First-principles data

[LAK on r2SCAN geometries] amorphous mixed oxide of indium, gallium and zinc in the atomic proportions 1:4:1, Ga atom (bonded to 4 O; 2.58 Å from the defect) at an O vacancy holding two H (charge +2; as one H on metal and a hydroxyl; the missing O was bonded to 1 In, 1 Ga and 1 Zn; nearest metals Ga at 2.1 Å, Zn at 2.2 Å, In at 2.7 Å, Ga at 2.8 Å and Zn at 3.1 Å) (remark: such values missed their lab check; a learned potential made the glass): gallium-71 quadrupolar coupling C_Q = 22.4 MHz
[ωB97X-D3(BJ)] the gas-phase reaction Hf(MeCp)2(CH3)2 + SiH(NH2)3 → HfH(MeCp)(CH3)2 + Si(NH2)3(cyclo[C(CH3)CHCHCHCH]), second reactant: a molecular model of a hydride on nitride; surface modeled: silicon nitride (remark: another of the model's groups binds in the highest saddle, which may lie too low): entropy of the singlet transition state relative to the separated reactants at 298 K and 1 bar = -214.2 J/(mol K), ZPE correction to the singlet barrier height measured from the isolated reactants = 9.1 kJ mol⁻¹
[rev-vdW-DF2] SiH2(NHtBu)2 adsorbed on bare Pd(111), coverage 0.61 per nm², reacted: split into SiC8H20N2 (on Pd) and 2 × H (on Pd), 2 Si-H bonds opened (remark: the same calculation in r2SCAN+rVV10 missed its lab check): reactive adsorption energy from the gas (negative if exothermic) = -3.88 eV
[r2SCAN+rVV10] TaCl₅ adsorbate on a clean AlN(101̄0) substrate, adsorbed without dissociation, 1.08/nm² (remark: partly dissociated, with a bond stretched by over 18%; at best metastable, as a reacted form is lower in r2SCAN+rVV10): deformation energy of the substrate = 2.92 eV, deformation energy of the adsorbate = 5.92 eV, interaction energy (E_int) of the distorted fragments, adsorbate and surface = -14.45 eV, Ec^nl contribution to E_ads = -0.70 eV, ZPE change on adsorption = 0.04 eV, largest harmonic wavenumber of the adsorbed species = 482 cm^-1
[r2SCAN on PBEsol geometries] cubic nickel monoaluminide (NiAl) (Pm3̄m), randomly distributed Ag_Al substitutional defects, Al-site fraction 12%, overall site fraction 6.1/100: approximate percentage of the projected density of states at EF on Ni atoms = 90 %, approximate percentage of the projected density of states at EF on Al atoms = 7 %, approximate percentage of the projected density of states at EF on Ag atoms = 3 %
[PBEsol (partly with r2SCAN force constants) + T-matrix] β-gallium sesquioxide (C2/m), As on the Ga site, Ga_oct site, defect charge +2 (remark: not checked against measurements; the defect's scattering is probably a little low; a charged defect's resonance can depend on the cell's size): lowest resonance frequency of phonon scattering from scattering phase shifts, sharp and broad resonances alike = 4.4 THz
[B3LYP-D4/C-PCM with no outer waters] aqueous [GaI2(H2O)4]⁺, octahedral, singlet: highest vibrational wavenumber in the harmonic approximation = 3782 cm^-1
[r2SCAN+rVV10] antipolar o-Hf₀.₅Zr₀.₅O₂ (Pbca) with 6.25% of cation sites occupied by Sc and 6.25% by P, zero stress, one Hf₁₄Zr₁₄Sc₂P₂O₆₄ special quasirandom structure (SQS) (remark: not checked against measurements): short lattice constant of the pseudocubic cell = 5.035 Å, intermediate pseudo-cubic cell parameter = 5.082 Å, longest pseudocubic lattice parameter = 5.209 Å
[RPBE//rev-vdW-DF2] Sc(Me-amd)Cp2 adsorbed on Al/Sc-terminated Al3Sc(111) precovered with 3.4 C2H5 per nm², 2.03 nm² cell, Me-amd: N,N'-dimethylacetamidinate (remark: the same calculation in rev-vdW-DF2 missed its lab check on clean surfaces): adsorption energy (negative values indicate binding) = 0.53 eV
[r2SCAN+rVV10] GaF3(01-12) at its fivefold site, reaction Ga(dmae)3* → Ga vacancy + Ga(dmae)3(g) (dmae = 2-dimethylaminoethoxide) at a top Ga atom (originally bonded to 5 F), 2.01 nm² cell (remark: not checked against measurements; a state may be metastable): desorption energy of the etching product = 6.65 eV
[DD-PBE0 on HSE06 geometries] beta-trisilicon tetranitride, Os on the Si site, charge -1, spin 1/2, about Cs symmetry, nucleus: N with 2 Si at 1.67 Å and 1 Os at 1.89 Å, 1.89 Å from the atom with the most spin: a_iso(¹⁴N) = 7.47 MHz, ¹⁴N anisotropic hyperfine constant b (A∥ = a + 2b) = 3.00 MHz, ¹⁴N NQCC = 0.54 MHz, ∫(ρ↑ − ρ↓) dV over the atom's Voronoi cell = 0.050 electrons
[PBEsol on r2SCAN+rVV10 geometries] a vacancy of O at the 180° domain wall on (010) in polar orthorhombic (Pca21) HfO2, with the tetragonal pattern reversed and the polar layers in register, which is locally Pbca, at -2% biaxial strain across the polar axis, charge 0, defect at (0.25, 0.75, 0.25) of the non-polar parent's cell, 3-fold O site, one defect per 52 Å² of wall, wall moving with oxygen crossing the cation plane (remark: not checked against measurements): easier-direction activation barrier for a domain-wall step across the defect = 0.606 eV, barrier to the wall stepping through the defect in the less favorable direction = 0.684 eV, overall migration barrier of the domain wall past the defect in the easier direction = 0.789 eV, overall energy barrier for the domain wall to pass the defect, harder direction = 0.807 eV, Eb of the pristine domain wall (same wall area) = 0.724 eV
[HISS] interstitial C close to the interface of a nitrided SiO₂ layer on 4H-SiC(112̄0), interface 2, 0.9 Å deep in a-SiO₂, charge +2 bonded to 1 N, charge -2 bonded to 1 H + 1 O + 2 Si (remark: one site in one model; the same calculation in HSE06 missed its lab check): effective Hubbard correlation energy U of the defect at charge +1 = -0.09 eV
[rev-vdW-DF2] bare ZnO(101̄0) in the wurtzite structure, ordered monolayer of C6H6O (R-OH → RO* + H*, R = phenyl, H* on a surface anion), Γ = 3.98 molecules nm⁻², 2/cell (remark: not checked against measurements): reaction energy per molecule relative to the uncoated surface and gas-phase molecules (negative = favorable) = -1.80 eV, reaction energy per unit area relative to the uncoated surface and gas-phase molecules (negative = favorable) = -7.1 eV/nm²
[optB88-vdW//rev-vdW-DF2] Mo(PhMe)2 adsorbed on Mo(110) precovered with 1.1 PhMe per nm², surface cell area 1.75 nm² (remark: the same calculation in rev-vdW-DF2 missed its lab check on clean surfaces): adsorption energy (negative values indicate binding) = -1.66 eV, shift in adsorption energy vs. the clean surface (positive if weaker) = 0.28 eV
[RPBE on rescaled rev-vdW-DF2 geometries] Ni substituting for one Ti atom in the outermost layer of the Si/Ti-terminated C54-TiSi₂(131) surface, c > b > a cell setting (remark: the same calculation in rev-vdW-DF2 missed its lab check on pure metals): substitutional defect formation energy E_f (μ_Ni from ferromagnetic bulk Ni, μ_Ti from bulk Ti) = -0.03 eV, E_segr from a like site at 4.6 Å depth to this site (negative if exothermic) = -1.65 eV
[PBE0-D3(BJ)/SMD//B3LYP-D4] the aqueous cleavage of the Si-As bond of SiH2(OH)-AsH2 (a cluster model of arsenic-doped silicon) by water (helped by NH3), 3 further explicit waters, etchant at 1 mol/L, associative path (remark: this method missed its lab check; the change with temperature is unreliable): log₁₀(k_TST/s⁻¹) per bond (80 °C, [etchant] = 1 M) = 4.2
[DFT (r2SCAN)] N vacancy plus F close to the interface between Al₂SiO₅ and the (0001) face of GaN, 1.5 Å from the Al₂SiO₅/Ga-face GaN(0001) interface (interface 1), on the GaN side (remark: one site in one model; the defect moves or rebonds away from this site; includes a wider rearrangement of the stack; not checked against measurements): F binding energy (positive if bound) relative to interstitial F 5.1 Å into GaN, Fermi level at the GaN VBM = 2.49 eV, dissociation energy to interstitial F 5.1 Å inside the GaN, Fermi level at the middle of the GaN band gap = 2.49 eV
[DFT (r2SCAN)] interstitial H near the interface of HfO2 on Si(001), 0.1 Å into the amorphous HfO2 from interface 2, the lower (001) face of Si against HfO2, bonded to 1 O at charge +1, bonded to 1 H at charge -1, Fermi level at the VBM of Si, against H2 molecules (remark: one site in one model; its depth differs with its charge; not checked against measurements): formation energy, charge state +1 = -0.34 eV
[hybrid DFT (HSE06)] 4H-carborundum, S on the C site adjacent to vanadium on the Si site, 4H polytype, charge +2, spin 1/2, on the quasi-cubic site of C and the quasi-cubic site of Si, about Cs symmetry, nucleus: Si with 4 C at 1.87 to 1.90 Å, 3.19 Å from the atom with the most spin, mean of 2 alike: ∫(ρ↑ − ρ↓) dV over the atom's Voronoi cell = 0.002 electrons, s contribution to the site's PAW-sphere spin magnetisation = 0.001 electrons, integrated p spin density inside the atomic PAW sphere = 0.001 electrons
[DFT (r2SCAN)] tetragonal moly disilicide (MoSi₂) (I4/mmm), decohesion at a (001) layer of chromium atoms substituting for molybdenum, C11b-type structure, Cr coverage 2.44 nm⁻² (1 per 4 in-plane primitive cells), neutral supercell, cut across a 1.33 Å interplanar gap, both faces Si-terminated, Cr on the post-cleavage relaxed surface: work function φ (of the face with Cr) = 4.56 eV
[detailed balance with unit sticking on RPBE//rev-vdW-DF2] AlF₃(ads) on RuAl(110) with Al/Ru termination (remark: the same calculation in rev-vdW-DF2 missed its lab check on binding energies): log10 of the desorption rate constant in s⁻¹ at 200 °C = 6.8, log10 of the desorption rate constant in s⁻¹ at 300 °C = 8.4, log10 of the desorption rate constant in s⁻¹ at 400 °C = 9.5
[transition-state theory on RPBE//r2SCAN+rVV10] α-cristobalite SiO₂(101) with single silanols (one OH per surface Si) at 4.9 per nm², reaction O-WF5* + BH3 → O-WHF4* + BH2F (ligand swap with a co-reactant; following O-H* + WF6 → O-WF5* + HF; the grafted W is bonded to one O of the surface), 1.63 nm² surface cell (remark: not checked against measurements; a higher saddle may lie on the way; a lower path may exist): log₁₀ of the rate of crossing the barrier from the gas, per free site, in s⁻¹, at p = 1 Torr and T = 100 °C = -9.2, log₁₀ of the rate of crossing the barrier from the gas, per free site, in s⁻¹, at p = 1 Torr and T = 200 °C = -7.0, log₁₀ of the rate of crossing the barrier from the gas, per free site, in s⁻¹, at p = 1 Torr and T = 300 °C = -5.6, log₁₀ of the rate of crossing the barrier from the gas, per free site, in s⁻¹, at p = 1 Torr and T = 400 °C = -4.5, log₁₀ of the first-order rate constant for reaction from the adsorbed state, in s⁻¹, at 100 °C = -3.1, log₁₀ of the first-order rate constant for reaction from the adsorbed state, in s⁻¹, at 200 °C = 0.2
[LAK + Landauer transport] Si substituting for Cu at the Σ5 (310)[001] symmetric tilt grain boundary in θ-CuAl2, 1.1 solute atoms per nm² (remark: the same calculation in r2SCAN missed its lab check on pure metals' clean boundaries; may include another fault beside the boundary; the solute hardly binds there; the solute's site lies off the boundary plane; may not be converged): RA_doped − RA_clean = 0.067 fΩ m², area-normalized resistance = 0.591 fΩ m², mean probability of electron backscattering at the interface = 35.0 %, Landauer conductance divided by cross-sectional area = 0.5917 ×10¹⁵ S/m²